Q: What does HSE06 give for substitutional N at the O site in amorphous InGaZnO4 quenched at 270 K/ps (O site, d(O–Zn) = 1.89, 1.95, 2.10 Å and d(O–In) = 2.17 Å in the defect-free cell) (remark: a learned potential made the glass; not checked against measurements, and a related check on crystals missed; a single hole may be bound too weakly; one site in one model)?
A: The transition level below conduction band (+1/0) is 0.77 eV, the transition level below conduction band (0/-1) is 1.22 eV, the transition level above valence band (+1/0) is 1.64 eV and the transition level above valence band (0/-1) is 1.20 eV.